near-interface O vacancy with added NH, for a-Al2O3 on a-InGaZnO4, 2.0 Å into the amorphous Al2O3 from interface 1 by HSE06 (remark: one site in one model; a lower structure may be missing; includes a wider rearrangement of the stack; not checked against measurements) -> binding energy of NH at the defect relative to a free NH radical (positive if bound), same charge +2 before and after 2.87 eV, binding energy relative to an isolated NH radical (positive if bound) with the Fermi level at the valence band maximum of amorphous InGaZnO4 4.14 eV, binding energy EB w.r.t. an isolated NH radical (EF = (EC + EV)/2 in a-InGaZnO4, positive means bound) 2.87 eV